Computed values

- TaOBr₂I [No. 12]: evGW0@r²SCAN calculated band gap 3.35 eV